Calculated properties

Compound  Symmetry  Case  Theory  Result
CaNi2Ga2  I4/mmm, no. 139  -  r2SCAN meta-GGA  ρ 5.96 g/cm³; decomposition energy ΔE_d (compound minus competing phases) 52 meV atom⁻¹; cohesive energy of the solid 3.86 eV/atom; Fermi-level density of states 0.48 per eV per atom
RbCu9HgMnSb4S13  P1, no. 1  -  HSE06 hybrid DFT  calculated energy band gap 1.89 eV
Tl6Cd2Br3Cl7  Pm  (10-1) surface  r2SCAN+rVV10  surface energy σ 0.31 J/m^2
Ba32Ga12O  P1, no. 1  -  r2SCAN meta-GGA  volume per atom 42.9 Å³ per atom
Eu2NiN  Cmcm, no. 63  -  r2SCAN meta-GGA  maximum local magnetic moment 6.46 Bohr magnetons; μ_0M_s 2.00 T; abs(P(E_F)) 89 %
Sr5Ge2Po2  Cmce, no. 64  -  r2SCAN meta-GGA  shear modulus G 23 GPa; Young's modulus 57 GPa
Ni2BiTe  P4mm, no. 99  -  r2SCAN meta-GGA  net magnetic moment μ 0.00 μB/atom
GdYSc3GaO6(O2)3  P1, no. 1  -  r2SCAN meta-GGA  ρ 5.24 g/cm³; decomposition energy ΔE_d (compound minus competing phases) 149 meV atom⁻¹; cohesive energy of the solid 5.99 eV/atom